DFT results

- Li2Ni4O5 (space group P-3m1): r2SCAN+U+rVV10 highest magnetic moment on any atom 1.67 μ_B, magnetization 0.00 T, min(E_non-FM) − E_FM -94 meV per magnetic atom
- Mg3VS4 (space group Cmmm), start: r²SCAN: DFT (r2SCAN) E_g (r2SCAN starting point of G0W0) 1.85 eV
- intermetallic Hf₃Os₄Sn (space group Im3̄m): a learned potential, on a structure that the potential relaxed and DFT didn't mean atomic volume of the structure optimised with a machine-learned potential and not with DFT 16.79 A^3/atom, energy of formation ΔE_f from a machine-learned interatomic potential at the geometry optimized with that potential rather than DFT -0.524 eV per atom, ML-potential decomposition energy (negative if stable, structure relaxed by the potential and not by DFT) 20 meV per atom
- BaB₄C₂N₂ (space group Cmce): HSE06 hybrid DFT theoretical direct band gap 0.90 eV, theoretical band gap in the presence of spin-orbit coupling 0.90 eV
- Y3In2Al3O12 (space group Ia-3d): r2SCAN meta-GGA rigidity modulus 81 GPa, modulus of elasticity 210 GPa
- ZrMn₃SnB (zirconium manganese tin boride) (space group P6/mmm): r2SCAN meta-GGA volume 15 A^3/atom
- intermetallic Ti₆Ru₃ZnAl₂ (space group I4/mmm): r2SCAN meta-GGA mass density 6.51 g cm⁻³, decomposition energy ΔE_d (compound minus competing phases) 141 meV per atom, cohesive energy (E_coh) 5.11 eV per atom, density of states at the Fermi energy 0.69 per eV per atom
- Sr₁₀As₂Se₇ (space group P1̄): r2SCAN meta-GGA mass density 4.32 g cm⁻³, decomposition energy ΔE_d (compound minus competing phases) 22 meV per atom, cohesive energy (E_coh) 4.27 eV per atom
- LiAlGeSiN4 (space group I-4): G0W0 from r2SCAN (with r2SCAN's spin-orbit coupling added) theoretical direct bandgap E_g,dir (G0W0 with SOC) 5.40 eV, theoretical offset of the smallest direct gap above the band gap in G0W0 with SOC 0.27 eV
- MgTe (magnesium telluride) (space group Fm3̄m): r2SCAN+rVV10 net spin moment 0.0 μB/atom
- Pr₂O₂Te (space group I4/mmm): a learned potential, on slabs that it relaxed and DFT didn't Wulff-averaged surface energy from slabs optimized by a machine learning interatomic potential without DFT relaxation 0.92 J/m2, area fraction of the dominant facet family in the Wulff shape (MLIP-relaxed slabs, no DFT relaxation) 71 %, flatness of the Wulff construction from slabs optimized with a machine-learned interatomic potential and not with DFT 1.36, elongation of the equilibrium crystal shape from slabs relaxed with a machine-learned potential rather than DFT 1, sphericity Ψ of the Wulff construction from slabs optimized with a machine-learned interatomic potential and not with DFT 0.89
- In₄PbBi₂Te (indium lead bismuth telluride) (space group P4mm): r2SCAN+rVV10 net spin moment 0.0 μB/atom
- Ta4WGe3 (space group I4/mcm), (211) surface: r2SCAN meta-GGA electron work function 4.4 eV
- Lu₂Zr₅O₁₃ (lutetium zirconium oxide) (space group I4̄m2): HSE06 hybrid DFT theoretical electronic band gap 4.4 eV
- PbCeGe₂O₈ (space group I4̄): HSE06 hybrid DFT theoretical direct band gap 2.28 eV
- BaLaInHfO₆ (space group Pc), H interstitial (Hᵢ): r2SCAN meta-GGA binding energy of an extra hydrogen atom to the host lattice -2.58 eV, lattice volume expansion due to a single hydrogen interstitial 3.1 Å³, change in total magnetic moment of the cell on adding one H atom 1 μ_B
- K₂SrTh₄Mg₆P₆N₄S (space group I4/mmm): r2SCAN+rVV10 formation enthalpy -1.4 eV per atom
- Cu4MgBeSi2Te8 (space group P-4), (110) surface: r2SCAN+rVV10 (remark: may be polar) surface energy σ 0.6 J/m2
- Ga₂Te₃ (gallium telluride) (space group Cc): r2SCAN+rVV10 (remark: another defect is cheaper) minimum swap energy ΔE_swap over pairs of unlike atoms 2.41 eV
- alpha-LaS2 (space group P21/c), (10-2) surface: r2SCAN+rVV10 surface energy σ 0.8 J/m2
- intermetallic RuBe₅ (space group F4̄3m), (111) facet: r2SCAN meta-GGA (remark: on the second side of (111), next to Be and Ru) final-state energy for CH₄ dissociation onto adjacent sites (r2SCAN) -0.09 eV
- MgZnBe₂Te₄ (magnesium zinc beryllium telluride) (space group P2₁): r2SCAN+rVV10 volume 26 A^3/atom
- NiAs-type MgSe: HSE06 with spin-orbit coupling theoretical electronic band gap 3.2 eV; vs measured: MgSe (zinc blende, F-43m): band gap 4.05 eV (300 K)
- wurtzite CdSe (space group P63mc): r2SCAN+rVV10 net spin moment 0.0 μB/atom
- Ta₆V₁₃WS₃₈ (tantalum vanadium tungsten sulfide) (space group P3̄): HSE06 hybrid DFT theoretical electronic band gap 0.0 eV
- Sc₂Ga₄O₉ (scandium gallium oxide) (space group P6₃cm): r2SCAN meta-GGA volume 11 A^3/atom
- HfRe2N6 (space group C2/c): G0W0 from r2SCAN theoretical E_g^QP (G₀W₀) 1.87 eV
- Ba₂ZrSe₂S₂ (space group I4/mmm), (001) facet: r2SCAN meta-GGA surface energy σ 0.3 J/m2
- NiAsTe (space group P2₁3): r2SCAN meta-GGA formation enthalpy -0.2 eV per atom
- Na₃Ti₁₄N₁₈ (sodium titanium nitride) (space group P3̄1m): r2SCAN meta-GGA volume 10 A^3/atom
- intermetallic Zr₂WRe₃ (space group R3̄m), (022̄1) facet: r2SCAN meta-GGA electron work function 4.1 eV
- FeMo₃S₄ (iron molybdenum sulfide) (space group P1̄): r2SCAN meta-GGA mass density 5.77 g cm⁻³, decomposition energy ΔE_d (compound minus competing phases) 24 meV per atom, cohesive energy (E_coh) 4.87 eV per atom